DFT results

PBEsol predicts that a neutral Mn vacancy in K4MnCl6 in Im-3m (44-atom cell, from the pure elements) has a formation energy E_f of 2.52 eV.
rVV10 gives a neutral vanadium vacancy (Vac_V) in V3WZr2 in R-3m, rhombohedral (24-atom cell, from the pure elements) (remark: doubtful: it includes the strain energy of another functional's geometry) a formation energy E_f of 2.48 eV.
HSE06 gives a neutral Ni-on-Al antisite (12-fold site) in TiNiAl2 in P3m1 (36-atom cell, from the pure elements) (remark: doubtful: it includes the strain energy of another functional's geometry) a formation energy E_f of -0.73 eV.
r²SCAN+SOC predicts that neutral magnesium on the tin site (MgSn) in Mg2NSnY in P4/mmm, tetragonal (30-atom cell, from the pure elements) (remark: doubtful: it includes the strain energy of another functional's geometry) has a formation energy E_f of 2.41 eV.
SevenNet-0+D3(BJ) (machine-learned potential) gives a neutral oxygen vacancy (VO) (site 2 of 2) in AgAsCaO4 in Cmcm, orthorhombic (28-atom cell, from the pure elements) a formation energy E_f of 2.94 eV.
MACE-MPA-0 (machine-learned potential) gives a neutral indium vacancy (VIn) (site 2 of 2) in ordered In0.75Al0.25As0.5Sb0.5 in Fmm2, orthorhombic (32-atom cell, from the pure elements) a formation energy E_f of 1.55 eV.
HSE06 predicts that neutral zinc on the platinum site (ZnPt) (site 1 of 3) in AlPt4Sr2Zn3 in P-4m2, tetragonal (40-atom cell, from the pure elements) (remark: doubtful: it includes the strain energy of another functional's geometry) has a formation energy E_f of 1.58 eV.
r²SCAN+SOC gives a neutral La interstitial in La5Zn2Sn in I4/mcm (32-atom cell, from the pure elements) (remark: doubtful: it includes the strain energy of another functional's geometry) a formation energy E_f of 1.00 eV.
r²SCAN+rVV10 gives a neutral strontium vacancy (VSr) in Ge4Ni4Sr3 in I-43m, cubic (33-atom cell, from the pure elements) a formation energy E_f of 2.28 eV.
MACE-MPA-0 (machine-learned potential) gives a neutral Sr vacancy (site 1 of 3) in BaSr5Mg4 in P4/mmm (40-atom cell, from the pure elements) a formation energy E_f of 1.42 eV.
r²SCAN+SOC gives a neutral magnesium vacancy (VMg) in CMgY3 in Pm-3m, cubic (40-atom cell, from the pure elements) a formation energy E_f of 1.50 eV.
LDA gives a neutral barium vacancy (VBa) in Al2BaMgSi in Imm2, orthorhombic (25-atom cell, from the pure elements) (remark: doubtful: it includes the strain energy of another functional's geometry) a formation energy E_f of 3.38 eV.
HSE06 predicts that a neutral Pt vacancy (site 2 of 6) in Pt3Ag2 in P1 (30-atom cell, Pt-rich) (remark: doubtful: it includes the strain energy of another functional's geometry) has a formation energy E_f of 1.34 eV.
PET-OMat-S (machine-learned potential) gives neutral vanadium on the tungsten site (14-fold site) in V4W5 in I4/mmm, tetragonal (27-atom cell, W-rich) a formation energy E_f of 0.28 eV.
r²SCAN+SOC predicts that a neutral rhodium vacancy (VRh) (12-fold site) in BaGe4Rh6 in P-6m2, hexagonal (33-atom cell, from the pure elements) (remark: doubtful: it includes the strain energy of another functional's geometry) has a formation energy E_f of 0.91 eV.
vdW-DF-cx gives a neutral palladium self-interstitial (Pd_i) in AuPd3Sb6Sn2 in R-3, rhombohedral (24-atom cell, from the pure elements) (remark: doubtful: it includes the strain energy of another functional's geometry) a formation energy E_f of 0.50 eV.
PET-OMat-S (machine-learned potential) gives a neutral iron vacancy (VFe) in FeIr6Mo in P4/mmm, tetragonal (32-atom cell, from the pure elements) (remark: not the ground state) a formation energy E_f of 1.84 eV.
PBEsol predicts that a neutral O vacancy (next to 2 Li, 1 Nb and 1 Ta) in Li2TaNbO6 in Pmm2 (40-atom cell, from the pure elements) (remark: doubtful) has a formation energy E_f of 5.75 eV.
r²SCAN+rVV10 predicts that a neutral zirconium vacancy (Vac_Zr) (next to 5 Ni, 7 V and 4 Zr) in NiVZr in Amm2, orthorhombic (36-atom cell, from the pure elements) has a formation energy E_f of 3.36 eV.
r2SCAN predicts that a neutral copper vacancy (VCu) in CuPd3Zn2 in P4/mmm, tetragonal (24-atom cell, from the pure elements) has a formation energy E_f of 0.93 eV.
r2SCAN gives a neutral zirconium vacancy (VZr) (4-fold site) in N2TiZr2 in C2/m, monoclinic (30-atom cell, from the pure elements) a formation energy E_f of 3.91 eV.
PET-OMAD-S (machine-learned potential) gives a neutral Au-on-Ga antisite (site 1 of 2) in Sc4AuGa3 in P4/mmm (32-atom cell, from the pure elements) a formation energy E_f of -0.31 eV.
r2SCAN predicts that a neutral calcium vacancy (VCa) (7-fold site) in AlCa4Ga2 in R-3m, rhombohedral (28-atom cell, from the pure elements) has a formation energy E_f of 1.01 eV.
SevenNet-0 (machine-learned potential) predicts that a neutral hydrogen vacancy (VH) in AgF2H in R-3m, rhombohedral (32-atom cell, from the pure elements) has a formation energy E_f of 1.98 eV.
PBEsol gives a neutral platinum vacancy (VPt) (5-fold site) in Ca2PdPt3Si4 in C222, orthorhombic (30-atom cell, from the pure elements) (remark: doubtful) a formation energy E_f of 3.13 eV.
r2SCAN predicts that neutral aluminum on the nickel site (AlNi) in Al2Au3NiZr2 in P3m1, trigonal (32-atom cell, from the pure elements) has a formation energy E_f of 0.78 eV.
PET-MAD-S 1.6 (machine-learned potential) gives a neutral aluminum vacancy (VAl) (site 2 of 2) in Al3N2Y9 in P-3m1, trigonal (28-atom cell, from the pure elements) a formation energy E_f of 2.71 eV.
SevenNet-l3i5 (machine-learned potential) predicts that a neutral Ti vacancy in SrTiF5 in C2/c (28-atom cell, from the pure elements) has a formation energy E_f of 3.18 eV.
PBEsol predicts that a neutral Ga vacancy (3-fold site) in LaPdGa5 in P4/mmm (28-atom cell, from the pure elements) has a formation energy E_f of 1.06 eV.
PBEsol predicts that a neutral Mo-on-W antisite (next to 4 Mo and 4 W) in W3Mo in Fm-3m (32-atom cell, Mo-rich) has a formation energy E_f of 0.00 eV.
PBEsol predicts that neutral nickel on the gold site (NiAu) (12-fold site) in Au4Ni3 in I4/mmm, tetragonal (35-atom cell, Ni-rich) has a formation energy E_f of 0.53 eV.
PBEsol predicts that a neutral O vacancy in Mg2FeO4 in I41/amd (28-atom cell, from the pure elements) has a formation energy E_f of 2.18 eV.